Simulation summary

Calculations on the reaction Co(SiCl₃)(CO)₂(g) + e⁻ → Co(SiCl₃)(CO)(g) + CO⁺(g) + 2e⁻ with PBE0-D3(BJ)//ωB97X-D3(BJ) (remark: not checked against measurements; a ground state's spin is unsure) yield a thermodynamic energy threshold E_thr at 0 K of 14.95 eV.

With r²SCAN-D4//ωB97X-D3(BJ), we obtain for the reaction NbF₅(CO)(g) + e⁻ → NbF₅⁻(g) + CO⁺(g) + e⁻ (remark: not checked against measurements) a thermodynamic energy threshold E_thr at 0 K of 12.64 eV.

With PBE0-D3(BJ)//ωB97X-D3(BJ), we obtain for the gas-phase dissociative ionization e⁻ + InCl2(NC4H8) → InCl2 + NC4H8⁺ (rearranged) + 2 e⁻ (ligand: pyrrolidino) (remark: not checked against measurements) a thermodynamic energy threshold E_thr at 0 K of 7.44 eV.

With PBE0-D3(BJ)//ωB97X-D3(BJ), we obtain for the gas-phase dissociative ionization e⁻ + Ni(CO)4 → Ni(CO)3 + CO⁺ + 2 e⁻ (remark: not checked against measurements) a thermodynamic energy threshold E_thr at 0 K of 15.11 eV.

With PBE0-D3(BJ)//ωB97X-D3(BJ), we obtain for the gas-phase dissociative electron attachment e⁻ + LaOCl → LaCl + O⁻ (remark: not checked against measurements; a ground state's spin is unsure) a thermodynamic energy threshold E_thr at 0 K of 6.10 eV.

With ωB97M-V//ωB97X-D3(BJ), we obtain for the gas-phase EI fragmentation pathway Sn(NH₂)₂ + e⁻ → [Sn(NH₂)]⁺ + NH₂ + 2e⁻ (remark: not checked against measurements) a thermodynamic energy threshold E_thr at 0 K of 9.80 eV.

With PBE0-D3(BJ)//ωB97X-D3(BJ), we obtain for the gas-phase dissociative electron attachment e⁻ + EtSH → CH3CH2S⁻ + H (parent molecule: ethanethiol) (remark: not checked against measurements) a thermodynamic energy threshold E_thr at 0 K of 1.78 eV.

Calculations on the gas-phase dissociative electron attachment e⁻ + Rh(allyl)(CO)2 → Rh(CO)2⁻ + allyl with ωB97M-V//ωB97X-D3(BJ) (remark: not checked against measurements) yield a thermodynamic energy threshold E_thr at 0 K of 1.44 eV.